SnSi$_{7}$C$_{8}$ [No. 6], neutral Si monovacancy (VSi) (site 5 of 7), 32-atom cell, chemical potentials of the pure elements | LAK (remark: doubtful: it includes the strain energy of another functional's geometry) | ΔE$_{f}$ 6.33 eV